DFT results

An S atom (in CH3O3S; bonded to 3 O and C; accepting an H bond from O) of reacted MeSO3H (split into CH3O3S (on Cu) and H (on O)) on clean (111) surface of Cu2O (coverage 0.81 × 10¹⁴ cm⁻²) was studied in r2SCAN ΔSCF on r2SCAN+rVV10 geometries (remark: not checked against measurements; another termination may be more stable; the surface is metastable, as it has a lower form; includes a rearrangement of the slab; other products may be lower), where its initial-state part of the S 2p3/2 shift (relative to S bonded to 3 O and C in gaseous MeSO3H) equals 0.17 eV.